| compound | space group | case | functional | remark | result |
|---|---|---|---|---|---|
| Pd1 Sb2 Sm1 | P4/nmm | - | r2SCAN | - | electron phonon coupling lambda 0.81; three lowest branches share of lambda 35 %; superconducting temperature without 4f moments 3.6 K; superconducting temperature anisotropic without 4f moments 3.7 K; superconducting temperature by McMillan's formula without 4f moments 3.9 K; superconducting temperature by Allen and Dynes formula without 4f moments 4.0 K |
| As1 Cu1 Ga2 Se2 | I-4m2 | - | r2SCAN | may be too low, without LO-TO splitting | highest phonon frequency 285 cm-1 |
| LiNbO3-type MgTiO3 | R3c | inner-shell 2p electrons of Mg atoms, reference: magnesium, in space group 194 | r2SCAN | - | binding energy from the valence band top 47.26 eV; binding energy shift -2.24 eV; initial state part of the shift -4.23 eV; screening part of the shift 1.99 eV |
| Ge1 Pd1 Zr1 | Pnma | - | r2SCAN | - | rms displacement along one axis at 298 K (Zr) 0.066 Å; rms displacement along one axis at 298 K (Pd) 0.072 Å; rms displacement along one axis at 298 K (Ge) 0.068 Å |